First-principles data

Formula; Symmetry; System; Method; Remark; Result
P21/c ZrO2 with 12.5% of the cations replaced by Gd, charge-balanced by O vacancies at 3.12% site concentration; -; ε_xx = ε_yy = +2% referred to the polar phase's (111) plane, this phase's own lowest-energy orientation, one SQS realization, Zr28Gd4O62; r²SCAN+rVV10; not checked against measurements; "mean static permittivity (at fixed strain) 20.8; static permittivity normal to the film (at fixed strain, with its long axis at about 55° to the film's normal, its twofold axis at about 55° to the film's normal and the normal within its obtuse angle) 21.1; mean optical permittivity 4.86; lowest principal static permittivity (at fixed strain) 18.2; middle principal static permittivity (at fixed strain) 21.3; highest principal static permittivity (at fixed strain) 22.8"
SiO2; P3121; α-quartz structure, in tension along [2-1-10], other stresses relaxed; r2SCAN; -; "distance between the Si-O neighbours that the load stretches most (at 27.5% tensile strain) 1.749 Å; distance between the Si-O neighbours that the load stretches most (at 30% tensile strain) 1.772 Å; distance between the Si-O neighbours that the load stretches most (at 32.5% tensile strain) 1.798 Å"
non-crystalline In–Ga–Zn oxide with [In]:[Ga]:[Zn] = 5:1:3; -; O atom (bonded to 2 In, 1 Ga and 1 Zn at 1.90 to 2.35 Å), defect-free, melt-quenched sample 4; r2SCAN; "such values missed their lab check; a learned potential made the glass"; "quadrupole coupling C_Q of ¹⁷O 2.63 MHz; field-gradient asymmetry η 0.48"
O vacancy (V_O) in an MIM stack of amorphous HfO2 with Pt(111) electrodes; -; 2.1 Å from the terminating plane of the electrode at interface 2, local bonding 2 Hf + 1 Pt, density per area 9.9×10¹³ cm⁻²; r2SCAN; "one site in one model; only its sign was checked against measurements"; shift of the electron barrier (positive if the effective work function rises) 0.02 eV
O vacancy with added 2 H near the interface of orthorhombic Hf0.5Zr0.5O2(100) on amorphous SiO2; -; in orthorhombic Hf0.5Zr0.5O2, 0.7 Å from interface 1; HSE06; "one site in one model; this method missed its lab check"; isotropic Zr-91 hyperfine coupling of the atom with the most spin (charge state +1) 102.0 MHz
an isolated pair of neutral I and Au atoms; -; lowest electronic state found, classical scattering by the repulsive part of the potential, by centre-of-mass energy; scalar-relativistic MP2; not checked against measurements; "momentum-transfer cross section (at 100 eV) 5.79 Å²; momentum-transfer cross section (at 300 eV) 3.90 Å²; momentum-transfer cross section (at 1000 eV) 2.29 Å²; momentum-transfer cross section (at 3000 eV) 1.28 Å²"
3C-SiC; -; point defect As_C, 1×10²⁰ cm⁻³ of defects in the +1 charge state, neglecting phonon-carrier scattering; PBEsol (partly with r²SCAN force constants) + T-matrix and Boltzmann transport; "the same calculation in r2SCAN missed its lab check on dopants that give free carriers; the defect's scattering is probably a little low; may not be converged in the phonon mesh"; "lattice thermal conductivity at 200 K 292 W/(m K); lattice thermal conductivity at 400 K 159 W/(m K); lattice thermal conductivity at 600 K 113 W/(m K)"
clean copper (111) surface; -; "reaction Ru(tmm)(CO)3 → Ru(tmm)(CO)2* + CO* (Ru(tmm)(CO)3 = tricarbonyl(trimethylenemethane)ruthenium) at a full inhibitor layer of pyridine (bound by pyridine → C5H4N* + ½ H2; 4.7 per nm²), less one molecule per cell,, 1.48 nm² surface unit cell"; r²SCAN+rVV10; "an unconfirmed saddle; the inhibitors move aside, over an unknown barrier"; "reacting Ru-C distance at the transition state 2.45 Å; reacting C-Cu distance at the transition state 1.88 Å"
Ru(0001), with a full layer of H in fcc hollows versus amorphous SiO2 with 4.1 OH per nm²; -; initial uptake of MoCl5 with no inhibitor, at 10 Pa precursor; transition-state theory on optB88-vdW//r²SCAN+rVV10 (no better than guessing on published processes); "r2SCAN+rVV10 missed its lab check on sticking probabilities; first steps on ideal surfaces, not a film's selectivity; one patch of a glass that a learned potential made; the limits are for a further step that takes 1 s or no time; the slab has a lower form; this approach missed its lab check on selectivity; uptake on SiO2 may be too low"; "lower limit of log10 of the uptake rate on H-covered Ru over that on SiO2 (250 °C) -10.0; lower limit of log10 of the uptake rate on H-covered Ru over that on SiO2 (400 °C) -11.1; lower limit of log10 of the uptake rate on H-covered Ru over that on SiO2 (550 °C) -11.4; upper limit of log10 of the uptake rate on H-covered Ru over that on SiO2 (250 °C) -2.6; upper limit of log10 of the uptake rate on H-covered Ru over that on SiO2 (400 °C) -2.7; upper limit of log10 of the uptake rate on H-covered Ru over that on SiO2 (550 °C) -2.4"
the gas-phase dissociative ionization e⁻ + Se(SH) → Se⁺ + SH + 2 e⁻; -; -; ωB97M-V//ωB97X-D3(BJ); not checked against measurements; thermochemical threshold energy at 0 K 12.39 eV
AlN (wurtzite), In content 16.7% of cation sites; -; (0001) film, +2% biaxial strain, one Al40In8N48 SQS; LDA; the same calculation in r2SCAN+rVV10 missed its lab check; electromechanical coupling kt² 10.6 %
the reaction Al(EtCp)I2* → AlI2* + (EtCp)* on Al/Co-terminated CoAl(110); -; -; r²SCAN+rVV10//rev-vdW-DF2; "the same calculation in rev-vdW-DF2 missed its lab check; a bond is so stretched that an adsorbate may be little more than its pieces; the energy of spin polarization is rev-vdW-DF2's; the program warned about an electronic state; the barrier may be far too high, as the path may not begin at the reactant's lowest pose; the slab's lower magnetic state isn't used"; activation barrier from the adsorbed reactant 1.67 eV
the reaction AlI2* → AlI* + I* on Al-terminated Al3Ti(110); -; -; harmonic transition-state theory on rev-vdW-DF2; this method missed its lab check on barriers; "log10 of the forward rate constant in s⁻¹ (200 °C) 9.8; log10 of the forward rate constant in s⁻¹ (300 °C) 10.2; log10 of the forward rate constant in s⁻¹ (400 °C) 10.6; log10 of the backward rate constant in s⁻¹ (300 °C, per site at unit coverages) 12.7"
low-density amorphous structure of InGaZnO4 at 5.53 grams per cubic centimetre; -; "O atom (bonded to 2 In and 1 Zn; 2.59 Å from the defect) at an O vacancy holding two H (charge 0; as two H on metals; the missing O was bonded to 4 In; nearest metals In at 2.1 Å, In at 2.3 Å, In at 2.3 Å, In at 2.5 Å and Zn at 3.5 Å)"; r2SCAN; "such values missed their lab check; a learned potential made the glass; the structure isn't a minimum in HSE06"; "quadrupole coupling C_Q of ¹⁷O 4.55 MHz; field-gradient asymmetry η 0.49"
S⁻ formation from gaseous WSF3 by electron-induced ion-pair dissociation, leaving WF3⁺; -; -; ωB97M-V//ωB97X-D3(BJ); "not checked against measurements; a ground state's spin is unsure; spin-contaminated"; thermochemical threshold energy at 0 K 11.07 eV
polar o-phase of HfO2 (Pca2₁); -; (001) film biaxially strained by 0%, P reversal in 32 f.u., lowest path found, path unconstrained; r²SCAN+rVV10; not checked against measurements; switching barrier 38.2 meV per formula unit
La-doped layered hexagonal AlN (8.33% of cation sites, layers held flat); -; Al44La4N48 SQS supercell, one configuration, coherent with wurtzite (0001) at -3% biaxial strain; HSE06 on r²SCAN+rVV10 geometries; not checked against measurements; energy relative to the wurtzite film 573.4 meV per formula unit
zincblende InP; -; point defect V_P, q = +3; r2SCAN; "such values missed their lab check, which had only other elements; one k-point can split like atoms by about 0.3 eV"; "initial-state In 3d binding-energy shift from the perfect crystal (mean over 4 atoms 3.1 Å from the defect's centre) 1.30 eV; initial-state P 2p binding-energy shift from the perfect crystal (mean over 12 atoms 4.2 Å from the defect's centre) 0.83 eV"
Be-substituted GaN (P63mc, Ga-site dopant fraction 2.78%, dopant concentration 1.2×10²¹ cm⁻³); -; periodically repeated neutral dopants, lattice constants fixed at the undoped r2SCAN values, no SOC; LAK on r²SCAN geometries; the same calculation in HSE06 missed its lab check; "rise of the absorption edge (undoped host with as many holes in rigid bands) 0.272 eV; optical effective mass (undoped host with as many holes in rigid bands) 1.46 m_e; unscreened plasma energy (undoped host with as many holes in rigid bands) 1.07 eV"
O_i in a-In-Zn-O (In:Zn = 1:5); -; at a site where it rests at charge 0 as a peroxide ion, with O bonded to Zn at 1.96 Å, Zn at 2.01 Å, Zn at 2.17 Å, and O bonded to Zn at 2.05 Å, In at 2.20 Å; HSE06; "a learned potential made the glass; not checked against measurements, and a related check on crystals missed; one site in one model"; transition level above valence band (0/-2) 1.39 eV
Cu2O(100) with 5.6 bridging OH per 100 Å² (model for the native oxide on copper); -; reaction butanal → C4H7O* + H* (by C-H scission), 1.43 nm² surface unit cell; r²SCAN+rVV10; -; "Bader charge of the reacting Cu atom at the transition state 0.65 e; Bader charge of the reacting O atom at the transition state -1.17 e; Bader charge of the reacting C atom at the transition state -0.27 e; Bader charge of the reacting H atom at the transition state 0.34 e"
surface reaction Mo(NH3)F(ads) → MoF(ads) + NH3(ads) on Mo/N-terminated β-Mo2N(001); -; -; r²SCAN+rVV10//rev-vdW-DF2; the same calculation in rev-vdW-DF2 missed its lab check; activation barrier from the adsorbed reactant 0.35 eV
non-crystalline In–Ga–Zn oxide with [In]:[Ga]:[Zn] = 10:1:1; -; O atom (bonded to 3 In and 1 Ga at 1.88 to 2.23 Å), defect-free, melt-quenched sample 4; r2SCAN; "such values missed their lab check; a learned potential made the glass"; "quadrupole coupling C_Q of ¹⁷O -2.94 MHz; field-gradient asymmetry η 0.21"
amorphous oxide of In and Zn in the atomic ratio 1:3; -; "O atom (bonded to 1 In and 3 Zn; 3.28 Å from the defect) at interstitial H (charge +1; as a hydroxyl; nearest metals Zn at 2.4 Å, Zn at 2.4 Å, Zn at 2.5 Å, Zn at 2.9 Å and Zn at 2.9 Å)"; r2SCAN; "not checked against measurements; a learned potential made the glass; without the cell's charged background, about 0.2 eV higher per unit of positive charge; with the core hole its sign may differ"; "initial-state O 1s binding-energy shift (relative to its element's mean in the defect-free film) 0.47 eV; initial-state O 1s binding-energy shift (relative to the same atom without the defect) 0.05 eV"
wurtzite AlN; P6_3mc, no. 186; point defect Zn_i, 1×10²⁰ cm⁻³ of defects in the +2 charge state, neglecting phonon-carrier scattering; HSE06 (partly with r²SCAN force constants) + T-matrix and Boltzmann transport; "the same calculation in r2SCAN missed its lab check on dopants that give free carriers; the defect's scattering is probably a little low"; "mean phonon-defect scattering rate from the force-constant change alone (2 THz) 0.34 ns⁻¹; mean phonon-defect scattering rate from the force-constant change alone (3 THz) 2.9 ns⁻¹; mean phonon-defect scattering rate from the force-constant change alone (4 THz) 23 ns⁻¹; mean phonon-defect scattering rate from the force-constant change alone (6 THz) 79 ns⁻¹; mean phonon-defect scattering rate from the force-constant change alone (8 THz) 150 ns⁻¹; mean phonon-defect scattering rate from the force-constant change alone (12 THz) 200 ns⁻¹"
amorphous Ta2O5 with 4.7 OH per nm²; -; "HfCl4 adsorbed on a full inhibitor layer of acetylacetone (enol) (bound by Hacac + OH* → C5H7O2* + H2O; 3.1 per nm²), 1.27 nm² cell"; transition-state theory on ωB97M-V//r²SCAN+rVV10; "not checked against measurements; one patch of a glass that a learned potential made; the slab has a lower form; with estimated vibrations"; "Arrhenius activation energy of molecular desorption (250 °C) 2.01 eV; log10 of the rate constant of molecular desorption in s⁻¹ (150 °C) -6.1; log10 of the rate constant of molecular desorption in s⁻¹ (250 °C) -1.5; log10 of the rate constant of molecular desorption in s⁻¹ (350 °C) 1.6"
gas-phase reaction In(OtBu)3 + NH3 → In(NH2)(OtBu)2 + tBuOH; -; -; r²SCAN-D4//PBE0-D3(BJ); "not checked against measurements; the saddle lies below the separated products; the reactants first form a complex; the barrier from the reactants' complex may be much higher"; activation enthalpy at 298 K (one step, from separated reactants) -43.5 kJ/mol
pair of neutral Kr and Pd atoms in vacuum; -; collision: head-on, energy: CM frame, electronic state: lowest found; scalar-relativistic CCSD(T); not checked against measurements; "distance of closest approach (at 1 eV) 2.045 Å; distance of closest approach (at 3 eV) 1.876 Å; distance of closest approach (at 10 eV) 1.644 Å; distance of closest approach (at 30 eV) 1.405 Å; distance of closest approach (at 100 eV) 1.135 Å; distance of closest approach (at 300 eV) 0.905 Å"
clean Si0.25Ge0.75(001)-2×1, strained to the lattice of Si (−3.0%); -; reaction AsH3(g) → AsH2* + H* (dissociative adsorption) at the two atoms of one dimer (bare Si and bare Si), 2.36 nm² cell; r²SCAN+rVV10; one random arrangement of the alloy; "As-Si distance at the transition state (a bond that the reaction forms) 2.40 Å; H-Si distance at the transition state (a bond that the reaction forms) 2.12 Å; As-H distance at the transition state (a bond that the reaction breaks) 1.64 Å; lower bound on the transition state's imaginary frequency 839 cm-1"
organosilicate glass (SiCOH) with one methyl group to each Si (modelled as Si22C22O33H66); -; one Ne atom, at one cell's bottleneck, centred 1.57 Å from the nearest atom of the undisturbed glass, closest contact Ne to H 2.44 Å; transition-state theory on r²SCAN+rVV10; "not checked against measurements; the glass is a bond-switching model; what the saddle joins is unconfirmed; the barrier is only a lower bound for its path; one of the path's saddles is unconfirmed, so the barrier may be too low; uncertain by an order of magnitude or more; a real film may be far more permeable"; "log10 of the permeability in mol/(m s Pa) (that cell's, dilute gas, 25 °C) -15.7; log10 of the permeability in mol/(m s Pa) (that cell's, dilute gas, 200 °C) -14.8; log10 of the permeability in mol/(m s Pa) (that cell's, dilute gas, 400 °C) -14.3"
1:1 reaction of gaseous Ni(PF3)4 and SiH2Cl2 yielding solid NiSi plus 4 PF3 and 2 HCl in the gas phase; -; -; r²SCAN+rVV10//rev-vdW-DF2; this method missed its lab check, putting depositions too far uphill; "electronic reaction energy 3.16 eV; reaction free energy with each gas at 1 bar (200 °C) 0.08 eV; reaction free energy with each gas at 1 bar (300 °C) -0.50 eV; reaction free energy with each gas at 1 bar (400 °C) -1.07 eV"
gas-phase dissociation InMe2(CH2SiMe3)⁻ → InMe(CH2SiMe3) + CH3⁻; -; -; ωB97M-V//ωB97X-D3(BJ); not checked against measurements; dissociation energy at 0 K 3.09 eV